Q: What does GGA-PBEsol give for Y5AlN6 in Cmmm (remark: without LO-TO splitting)?
A: The highest-frequency Γ mode without LO–TO splitting is 580 cm⁻¹.

Task: estimate the GGA-PBEsol result for GaBa in R-3m, no. 166 (ε_[11-20] = -1.5%, uniaxial) (remark: without LO-TO splitting).
Answer: highest-frequency Γ mode without LO–TO splitting 219 cm⁻¹

Task: estimate the PET-OMat-S (machine-learned potential) result for TlAlPAs in Cm (remark: without LO-TO splitting).
Answer: highest-frequency Γ mode without LO–TO splitting 397 cm⁻¹

Task: estimate the r²SCAN result for Cr2Mo6Ti3Zr in R3m, no. 160 (remark: without LO-TO splitting).
Answer: highest-frequency Γ mode without LO–TO splitting 359 cm⁻¹

Task: estimate the r²SCAN result for AlB2N3 in P63mc, no. 186 (remark: without LO-TO splitting).
Answer: highest-frequency Γ mode without LO–TO splitting 1257 cm⁻¹

Task: estimate the PET-OMat-S (machine-learned potential) result for TaSb4 in C2/c, no. 15 (remark: without LO-TO splitting).
Answer: highest-frequency Γ mode without LO–TO splitting 186 cm⁻¹

Task: estimate the rVV10 result for Hf3SSe4Te in P3m1, no. 156 (ε_[11-20] = +1%, uniaxial) (remark: without LO-TO splitting).
Answer: highest-frequency Γ mode without LO–TO splitting 279 cm⁻¹

Task: estimate the HISS result for SnSc2Sb in R-3m, no. 166 (remark: without LO-TO splitting).
Answer: highest-frequency Γ mode without LO–TO splitting 247 cm⁻¹